Computed values

We ran r2SCAN+D4 on BiLi4Se2I3 (P-3m1, no. 164) and found that its E_f is -1.1 eV/atom.

When AlIr3Fe2 (P-3m1, no. 164) is calculated with r2SCAN, the E_f is -0.5 eV/atom.

We ran PBE0 on cubic perovskite MgCsF3 and found that its E_f is -3.3 eV/atom.

We ran r2SCAN on BiPt2Pd6Gd (Amm2, no. 38) and found that its E_f is -0.5 eV/atom.